Simulation summary

* Ag2Al3 in R-3m, (10-11) surface, 10.2 Å film: PBEsol electron work function 4.31 eV
* GaZn2V in P4/mmm, neutral vanadium-on-zinc antisite defect, 32-atom host supercell: r2SCAN mean outward relaxation of the nearest neighbours around the defect -0.027 Å, maximum atomic displacement in the host lattice 0.055 Å
* CuCd2AlSe4 in I-4: HSE06 calculated energy band gap 1.65 eV
* AlInLa in P31m, silver atom occupying an indium lattice site, substituted fraction x = 1/9: r2SCAN+SOC electronic DOS in a window of about ±0.4 eV centered on the Fermi energy 0.559 states/eV per atom
* (001) Al2Mo surface in Cmcm, film thickness 9.2 Å: HSE06 (remark: doubtful: it includes the strain energy of another functional's geometry) γ_surf 2.50 J/m²
* orthorhombic Cu2GeSe3 in Imm2, (010) surface, 17.5 Å film: PBEsol electronic DOS in a window of about ±0.2 eV centered on the Fermi energy 0.141 states/eV per atom
* ZrPt2S2Se4 in Cm, Sb substituting for S (next to 1 Pt and 2 Zr), 12.5% Sb: r2SCAN0 (remark: doubtful: the k-mesh, or the interpolation on it, may be too coarse) calculated maximum bandgap in the neighbourhood of the Fermi energy 1.223 eV, calculated energy of the lowest unoccupied state relative to the highest occupied state 1.223 eV
* CuAg3Hg2Sn2Te8 in C2: PBEsol E_mix (ref. Cu2HgSnTe4 and Ag2HgSnTe4, both I-42m) 1.015 meV atom⁻¹
* Mn4LaSe8 in R-3m, neutral selenium vacancy (site 2 of 2), relative to the pure elements, supercell of 26 atoms: AM05 (remark: doubtful: it includes the strain energy of another functional's geometry) formation enthalpy 0.89 eV
* (010) wurtzite-derived beryllium silicon nitride surface, film thickness 8.6 Å: HLE17 E_vac − E_VBM 7.64 eV
* (100) ordered Ba0.5Sr0.5Au2 surface in Immm, film thickness 7.1 Å: PBEsol electronic DOS in a window of about ±0.2 eV centered on the Fermi energy 0.280 states/eV per atom
* GaNi2Sc2Si in C2/m: PBEsol cell volume per atom 14.3 Å^3/atom
* (100) Hg4MgSTe4 surface in I-4m2, film thickness 4.5 Å: SG4 E_vac − E_VBM 5.12 eV
* LaPt2B2C (lanthanum platinum borocarbide) in I4/mmm, phosphorus atom occupying a carbon lattice site, substituted fraction x = 1/5: HSE06 electronic DOS in a window of about ±0.4 eV centered on the Fermi energy 0.291 states/eV per atom
* ZrTi6Sb6 in P6/mmm, Mg substituting for Ti, 1 in 12: HSE06 electronic DOS in a window of about ±0.4 eV centered on the Fermi energy 0.351 states/eV per atom
* GaAl6PAs6 in R3m, neutral Al vacancy (site 3 of 6), 42-atom cell: HSE06 calculated maximum bandgap in the neighbourhood of the Fermi energy 0.983 eV, calculated energy of the lowest unoccupied state relative to the highest occupied state 0.000 eV
* AuIrTi, (100)-oriented slab, film thickness ~13 Å, plane indexed on the ordered lattice, Ag replacing the outermost Au atoms: HSE06 calculated energy band gap 0.00 eV
* ordered AlAs0.5Sb0.5 in Pmc2_1: r2SCAN cell volume per atom 26.0 Å^3/atom
* Al3Pd2Sc3Si in P-62m: PBEsol minimum optical phonon frequency ω_min at the Γ point (imaginary modes negative) 108.9 cm-1
* (001) LiNaTe surface in Pnma, film thickness 8.3 Å: r2SCAN E_vac − E_VBM 4.14 eV
* Na2TaNbO6 in R3: r2SCAN ρ_calc 5.807 g/cm^3, lattice constant a 5.485 Å, c 13.69 Å, mean interatomic distance between tantalum and its 6 nearest neighbouring atoms 1.990 Å, mean interatomic distance between niobium and its 6 nearest neighbouring atoms 1.993 Å
* AlTi2N in P6_3/mmc, cobalt atom occupying a titanium lattice site, substituted fraction x = 1/16: r2SCAN electronic DOS in a window of about ±0.4 eV centered on the Fermi energy 0.408 states/eV per atom, degree of spin polarisation around EF -0.34 %, total spin magnetic moment of the cell 2 Bohr magnetons, largest on-site spin moment 1.702 Bohr magnetons
* Ti3V2N4 in C2/m, (110) surface, 11.1 Å film: vdW-DF3-opt1 (remark: doubtful: it includes the strain energy of another functional's geometry) γ_surf 3.54 J/m²
* AlAuScLi in F-43m: r2SCAN cell volume per atom 16.4 Å^3/atom